{"formula": "strontium tungsten oxide Sr₃W₂O₉", "sg": "C2/c", "case": "Srᵢ", "xc": "r2SCAN with HSE06 band edges", "remark": "further charges may be stable", "zero-phonon line energy E_ZPL for capture of a hole by the defect with charge +1 [eV]": 3.61, "relaxation energy for hole capture in charge state +1 [eV]": 0.78, "⟨ħω⟩ (h⁺ capture, initial q = +1) [meV]": 78, "classical NMP hole-capture barrier (initial charge state +1) [eV]": 2.54, "photoluminescence peak energy for radiative recombination of a valence-band hole with the defect in charge state +1 [eV]": 2.83, "photoluminescence linewidth at 300 K for recombination of a valence-band hole with the defect in charge state +1 [eV]": 0.61}
{"formula": "hexagonal gallium(II) telluride", "sg": "P6₃/mmc", "xc": "r2SCAN+rVV10 with HSE06 band edges", "p-type limit of E_F − E_V [eV]": -1.21, "n-type doping limit below the CBM [eV]": -0.49}